Calculated properties

At the r2SCAN meta-GGA level, a (104)-oriented surface of MgNi2Si2 [I4/mmm] (NM calculation) shows a surface energy per unit area of 1.35 J/m2. At the r2SCAN meta-GGA level, a (10-10)-oriented surface of 413 MAX phase AlN3Ti4 shows a surface energy per unit area of 1.92 J/m2. At the r2SCAN+rVV10 level, a (001)-oriented surface of BiS6Y3 [P21/m] shows a surface energy per unit area of 0.70 J/m2. At the r2SCAN meta-GGA level, the (103) surface of Ir2ZnAl [P4/mmm] shows a surface energy per unit area of 2.44 J/m2. According to r2SCAN meta-GGA, a (01-15)-oriented surface of C3Si2Ti5 MAX phase has a surface energy per unit area of 2.25 J/m2. According to r2SCAN meta-GGA, the (100) surface of Ba8CdZn15O24 [Fmm2] has a surface energy per unit area of 0.81 J/m2. According to r2SCAN+rVV10, the (10-3) surface of ZrSe3 [P21/m] has a surface energy per unit area of 0.30 J/m2. According to r2SCAN meta-GGA, the (101) surface of GdTa3O9 [Pnma] (remark: perhaps lowered by a distortion) has a surface energy per unit area of 1.14 J/m2. At the r2SCAN+rVV10 level, the (010) surface of NiGa3(NO2)4(NO3)16 [P1] (remark: perhaps lowered by a distortion) shows a surface energy per unit area of 0.24 J/m2. At the DFT (PBEsol) level, a (110)-oriented surface of anti-Th3P4-type La4Sb3 shows a surface energy per unit area of 0.98 J/m2. According to r2SCAN meta-GGA, a (10-13)-oriented surface of B6NbZr2 [P6/mmm] has a surface energy per unit area of 2.54 J/m2. According to r2SCAN meta-GGA, a (001)-oriented surface of B4Ba4CaCuO28Si8 [Fmm2] (remark: may be polar) has a surface energy per unit area of 1.30 J/m2. According to r2SCAN meta-GGA, a (20-21)-oriented surface of Ni7Ta [P-6m2] has a surface energy per unit area of 2.45 J/m2. At the r2SCAN meta-GGA level, a (11-22)-oriented surface of CV3 [P6322] shows a surface energy per unit area of 2.93 J/m2. At the r2SCAN meta-GGA level, a (101)-oriented surface of Pd7ScSi2 [I4/mmm] shows a surface energy per unit area of 1.62 J/m2. According to r2SCAN+rVV10, the (10-11) surface of Bi2AsSe [R-3m] has a surface energy per unit area of 0.26 J/m2. At the r2SCAN+U level, a (02-21)-oriented surface of langasite-type Ba3Fe3NbO14Si2 (remark: may be polar) shows a surface energy per unit area of 1.04 J/m2. At the r2SCAN meta-GGA level, a (320)-oriented surface of Al2SiTe [Pna21] shows a surface energy per unit area of 0.66 J/m2. At the r2SCAN meta-GGA level, a (001)-oriented surface of InO6Y3 [P1] (remark: may be polar) shows a surface energy per unit area of 1.43 J/m2. At the r2SCAN+rVV10 level, a (001)-oriented surface of Ag3KTe2 [C2/m] shows a surface energy per unit area of 0.31 J/m2. According to r2SCAN meta-GGA, a (201)-oriented surface of CrGe (chromium monogermanide) [P213] has a surface energy per unit area of 1.10 J/m2. According to r2SCAN meta-GGA, a (11-20)-oriented surface of 2H-carborundum [P63mc] has a surface energy per unit area of 2.86 J/m2. When SiC (hexagonal, P63mc) is measured, the mean surface energy is 3 J/m². According to r2SCAN meta-GGA, the (101) surface of Bi2O2Se [I4/mmm] has a surface energy per unit area of 0.45 J/m2. At the DFT (PBEsol) level, a (101)-oriented surface of IrZn4 [I4/m] shows a surface energy per unit area of 1.38 J/m2. According to r2SCAN+rVV10, a (101)-oriented surface of Bi2Ga4SnTe [I-42m] has a surface energy per unit area of 0.62 J/m2. At the r2SCAN+rVV10 level, a (001)-oriented surface of Zn2TiO4 (dizinc titanate) [P4322] (remark: may be polar) shows a surface energy per unit area of 1.84 J/m2. According to r2SCAN+U, a (10-14)-oriented surface of calcite-type manganous carbonate has a surface energy per unit area of 0.51 J/m2. According to r2SCAN+rVV10, a (311)-oriented surface of Ba2Ga3Ge [Pmm2] has a surface energy per unit area of 0.79 J/m2. According to r2SCAN+rVV10, a (012)-oriented surface of AsBePSi [I212121] has a surface energy per unit area of 1.29 J/m2. According to r2SCAN meta-GGA, the (101) surface of Y2PdAl [P4/mmm] (remark: perhaps lowered by a distortion) has a surface energy per unit area of 1.27 J/m2. According to r2SCAN meta-GGA, the (301) surface of Zn5In2S8 [I-4m2] (remark: may be polar) has a surface energy per unit area of 0.62 J/m2. At the r2SCAN meta-GGA level, a (110)-oriented surface of Al2N4SiZn [I-42m] shows a surface energy per unit area of 2.44 J/m2.